Computed values

| Compound | Symmetry | Case | Theory | Remark | Bulk elastic modulus [GPa] | experimental value |
|---|---|---|---|---|---|---|
| tetragonal HfTaC2 | P4/mmm, no. 123 | - | PET-OMAD-S (machine-learned potential) | - | 268 | - |
| trigonal PbGe7 | P3m1, no. 156 | - | PET-MAD-S 1.6 (machine-learned potential) | - | 54 | - |
| cubic LaAl2 | Fd-3m, no. 227 | on the lattice of CaAl2 | PET-OMAD-S (machine-learned potential) | - | 71 | unstrained LaAl2 (Fd-3m): bulk modulus 69 GPa |
| trigonal ScGa2Al3N6 | P3m1, no. 156 | - | DFT-r2SCAN | - | 191 | - |
| bcc Mo | - | - | DFT (LDA) | doubtful | 292 | bulk modulus 262.6 GPa (bcc, 298 K) |
| trigonal MgCu5O6 | P3m1, no. 156 | - | MACE-MPA-0 (machine-learned potential) | - | 129 | - |
| CsCl-type TiRu | - | - | MACE-MPA-0 (machine-learned potential) | - | 232 | - |
| Heusler MnCo2Si | - | - | DFT-r2SCAN | - | 238 | - |
| BiSbSe3 | R3m | - | PBE+D3(BJ) | - | 40 | - |
| LaMnCu2 | P4/mmm | - | PET-OMat-S (machine-learned potential) | not the ground state | 68 | - |
| trigonal In6P5As | P3m1, no. 156 | - | GFN1-xTB (tight binding) | - | 65 | - |
| rhombohedral InSc2AlSe6 | R3, no. 146 | - | MACE-MPA-0 (machine-learned potential) | - | 61 | - |